## (010)-oriented Zn₃Se₂Te surface in Cc, monoclinic, 12.3 Å thick
GGA-PBEsol results
electron affinity χ: 3.82 eV

## Ta3TiSi4 in Cmc21
GGA-PBEsol results
formation enthalpy: -0.58 eV per atom

## BiPbCsCl₆ in P312, trigonal, neutral chlorine self-interstitial, periodic cell with 27 atoms
GGA-PBEsol results
net spin magnetic moment per cell: 1 μB
highest spin moment of any atom: 0.181 μB

## (101̄0)-oriented In₂Ti₆N surface in P3̄m1, trigonal, 5.1 Å thick
HSE06 hybrid DFT results
remark: doubtful: it includes the strain energy of another functional's geometry
specific surface energy: 1.73 J m-2

## TaTi₃C₂N₂ in R3̄m, rhombohedral, neutral hydrogen in an interstitial position, 32-atom host supercell, chemical potentials taken from the elemental phases
PET-OMAD-S (machine-learned potential) results
formation energy: 1.34 eV

## GaAu₂Ba₅ in Fmmm, orthorhombic, lithium dopant on a gold site, on 1 of 8 sublattice sites
HSE06 hybrid DFT results
average DOS within approximately ±0.4 eV of the Fermi level: 0.831 states/eV per atom

## BaSrMgPd in R3m, neutral Pd-on-Sr antisite, 28-atom cell, from the pure elements
DFT-LDA results
remark: doubtful: it includes the strain energy of another functional's geometry
formation energy: 1.02 eV

## IrNb in Pmma, orthorhombic, gallium dopant on an iridium site (site 1 of 2), on 1 of 12 sublattice sites
r2SCAN-L results
remark: doubtful: it includes the strain energy of another functional's geometry
ΔE_sub: 0.54 eV

## TiSnS2Se2 in P-3m1, Nb substituting for Ti, 1 in 4
PBEsol+SOC results
remark: doubtful: the moment doesn't fit the electron count, so bands are partly filled on this k-mesh
net spin magnetic moment per cell: 0.775 μB
highest spin moment of any atom: 0.306 μB
largest orbital moment magnitude on any atom: 0.005 μB

## CdHg3Te4 in Pmn21, I substituting for Te (site 2 of 3), 1 in 16
HSE06 hybrid DFT results
calculated largest eigenvalue gap in the neighborhood of the Fermi level: 0.362 eV
calculated occupied-unoccupied gap: 0.000 eV

## RhPtNiAl3 in P4mm, neutral Al-on-Pt antisite, 24-atom cell
DFT-LDA results
average DOS within approximately ±0.4 eV of the Fermi level: 0.359 states/eV per atom

## Cu₂BeSiSe₄ in I4̄2m, tetragonal, arsenic dopant on a selenium site, x_As = 5%
r2SCAN meta-GGA results
cell parameter a: 5.301 Å
lattice parameter c: 11.22 Å
mean distance between the dopant and its 4 nearest neighbours: 2.298 Å
per-atom volume change ΔV/V_0: -0.003 %